crystal & symmetry & system & theory & remark & result & measured \\
\hline
Ba$_{2}$OS(11-20) & P3m1 & 4.6 Å slab & DFT-PBE & - & surface energy 0.22 J/m2 & - \\
nickel(110) & - & 13.5 Å slab & DFT-PBEsol & - & work function 4.59 eV & work function = 5.04 eV (fcc, single crystal, (110) face, photoemission) \\
Al3InPAs3 & Amm2 & neutral As vacancy (next to 3 Al and 1 In), 32-atom cell, from the pure elements & SevenNet-l3i5 (machine-learned potential) & - & formation energy 3.03 eV & - \\
Zr$_{2}$TeSe$_{3}$ & - & nanosheet & hybrid DFT (HSE06) & doubtful: the step to a band edge, which was taken from another method's bands, may not hold here & calculated band gap 0.24 eV & - \\